formula, space group, case, method, remark, result
initially clean Ta(110) after adsorption of 4.3 O atoms per nm², -, surface area of 0.92 nm² per cell, r2SCAN+rVV10, from a provisional projection, mean O-Ta ICOHP (added O bonded to 3 Ta) -4.86 eV; mean O-Ta bond order ICOBI (added O bonded to 3 Ta) 0.60
wurtzite GaN, No. 186, "defect pair of interstitial fluorine and a manganese-on-gallium substitution, Q = 0, S = 3/2, point group ~Cs", DD-PBE0 on HSE06 geometries, -, net spin on all the F atoms 0.01 electrons; net spin on all the Ga atoms 0.08 electrons; net spin on all the Mn atoms 3.14 electrons; net spin on all the N atoms -0.23 electrons
a-InGaZnO (In:Ga:Zn = 5:1:6), -, "In atom (bonded to 5 O; 3.48 Å from the defect) at interstitial H (charge -1; as a hydroxyl; nearest metals Zn at 2.3 Å, Zn at 2.6 Å, In at 2.7 Å, In at 2.9 Å and In at 2.9 Å)", DFT-r2SCAN, "such values missed their lab check, which had only other elements; a learned potential made the glass; it may ionize in a larger cell; metals trap two of the electrons, and in HSE06 such forms are almost never as stable as charge +1; includes a lasting rearrangement of the glass", quadrupole coupling C_Q of ¹¹⁵In 194 MHz; field-gradient asymmetry η 0.35
solid Pd(C11H5F6N2)(acac) (C11H5F6N2 has SMILES FC(F)(F)c1cc(C(F)(F)F)c(-c2ccccn2)[n-]1), -, "molecular crystal, space group P-1, 2 formula units per primitive cell", PBE0-D4//rev-vdW-DF2, the same calculation in rev-vdW-DF2 missed its lab check on differences between like compounds, static sublimation energy (no vibrations) 143.7 kJ/mol; sublimation enthalpy at 298 K 138.7 kJ/mol; D4 dispersion part of the static sublimation energy 147.7 kJ/mol
the gas-phase ligand exchange NiHCl + SiH4 → NiH2 + SiH3Cl, -, -, transition-state theory with Eckart tunneling on r2SCAN-D4//ωB97X-D3(BJ), not checked against measurements, "log10 of the rate constant in cm³ molecule⁻¹ s⁻¹ (100 °C, high-pressure limit) -18.0; log10 of the rate constant in cm³ molecule⁻¹ s⁻¹ (200 °C, high-pressure limit) -16.3; log10 of the rate constant in cm³ molecule⁻¹ s⁻¹ (300 °C, high-pressure limit) -15.4; log10 of the rate constant in cm³ molecule⁻¹ s⁻¹ (400 °C, high-pressure limit) -14.8"
densified glassy SiO2, -, "reaction Si-O + HCl → Si-Cl + H-O of one molecule with one Si-O bond, one bond selected for low E_product, r = 1.65 Å, θ(Si–O–Si) = 123°, nearest neighbors of attacked Si: 4 O, of leaving O: 2 Si", r2SCAN+rVV10, "barely checked against measurements; the glass is a bond-switching model; probably about 0.2 eV too low, to judge by coupled cluster on molecules", transition-state energy (relative to the free gas and the empty glass) 1.10 eV; activation barrier (from the molecule's lowest state beside the bond) 0.61 eV
NiSi, No. 62, "nitrogen substituting for nickel at an off-centre position, structure type: MnP, supercell size: 96 sites", DFT-r2SCAN, not checked against measurements, "site preference energy (by which it's more stable than N off-centre on a vacant Si site, in the Si-rich limit) 1.86 eV; site preference energy (by which it's more stable than interstitial N, in the Si-rich limit) 0.76 eV"
rhombohedral BaTiO3, No. 160, lead-on-titanium substitution, DD-RSH-CAM, this charge state isn't settled, "distance from the Pb atom to its nearest neighbour, O (charge +1) 2.11 Å; displacement of the Pb atom from the lattice site (charge +1) 0.14 Å; distance from the Pb atom to its nearest neighbour, O (charge 0) 2.10 Å; displacement of the Pb atom from the lattice site (charge 0) 0.14 Å; distance from the Pb atom to its nearest neighbour, O (charge -2) 2.31 Å; displacement of the Pb atom from the lattice site (charge -2) 0.11 Å"
saturated AlN(10-10) with one Al–NH2 bond per topmost Al and one N–H bond per topmost N, -, "band of the scissor of NH2 bonded to Hf (mixed with the scissor of NH2 bonded to Al; 3 modes per cell) at the reacting site before the step N-H* + N-Hf(NH2)3* → (N)2Hf(NH2)2* + NH3 (earlier: HfCl4 binds at N-H and loses Cl as HCl, then NH3 replaces the grafted group's Cl with NH2, releasing HCl (three times)), in-plane cell area of 0.9 nm²", DFT-PBEsol, "not checked against measurements; another conformer than in r2SCAN+rVV10; rough, from few k-points", "infrared intensity (per cell, summed over both in-plane directions) 68 km/mol"
Zn diffusion along the coincidence interface of Cu(111) with Ta-terminated WC-type TaN(0001), -, "periodic interface cell with 4:3 surface cells, 30° between the lattices, TaN strain -0.6% × -0.6%", DFT-r2SCAN, this method missed its lab check; an idealized interface; may depend on the cell's width, migration barrier of the pair of substitutional Zn and a vacancy on Cu sites (along [-101]) 0.57 eV; migration barrier of the pair of substitutional Zn and a vacancy on Cu sites (along [1-21]) 0.57 eV
Cu2Al3, No. 164, "randomly distributed Al vacancies, 6.0 defects per 100 lattice sites, i.e. 10% of the Al sublattice, static lattice, directionally averaged", r2SCAN + Kubo-Greenwood on PBEsol geometries, "over 15% unsure, as the sampled cells differ", residual resistivity 38.4 μΩ cm; residual resistivity per defect concentration 6.4 μΩ cm per % of sites
B diffusion in the W bulk, -, -, DFT-r2SCAN, this method missed its lab check, activation energy including any defect formation 1.70 eV
hydrogen-terminated silicon (110) surface with a single hydrogen atom on every outermost silicon atom, -, "ordered monolayer of the alkene C12H7F17 (Si-H* + R-CH=CH2 → Si-CH2CH2R*, R = 1H,1H,2H,2H-perfluorodecyl)", rev-vdW-DF2, this kind of calculation missed its lab check, packing density with the lowest energy per molecule (out of 2.39 and 3.19) 3.19 molecules/nm²
"N_2O≡Si• dangling bond with added S, near the Si4O5N2/Si(001) interface", -, at a depth of 1.9 Å in amorphous Si4O5N2 from interface 1, DFT-r2SCAN, one site in one model; a lower structure may be missing; the same calculation in HSE06 missed its lab check, transition level above valence band of Si (0/-1) 0.16 eV
ordered Hf0.5Zr0.5O2, No. 7, "defect pair of interstitial hydrogen and a tungsten-on-hafnium substitution, polar orthorhombic phase, Hf and Zr in alternate (001) planes, charge -2, spin 1/2, about C1 symmetry, nucleus: Zr with 7 O at 2.03 to 2.35 Å, 3.76 Å from the atom with the most spin", r2SCAN on HSE06 geometries, not checked against measurements, quadrupole coupling eQVzz/h of ⁹¹Zr 25.8 MHz
HF(ads) → F(ads) + H(ads) on Si-terminated ZrSi2(021) in the c < a < b axis setting, -, -, rev-vdW-DF2, this method missed its lab check, activation barrier from the adsorbed reactant 0.02 eV; energy of the transition state relative to the gas-phase reactant -0.43 eV